Computed values

stibnite Sb₂S₃ (Pnma, No. 62), As atom occupying a Sb lattice site (As_Sb), on the 4c site with 5 S neighbours at a mean 2.70 Å
functional: HSE06
remark: this charge state isn't settled
dNN(As–S) at q = +2: 2.23 angstrom
off-center displacement of As (charge state +2): 0.42 angstrom
dNN(As–S) at q = 0: 2.24 angstrom
off-center displacement of As (charge state 0): 0.30 angstrom
dNN(As–S) at q = -2: 2.26 angstrom
off-center displacement of As (charge state -2): 0.81 angstrom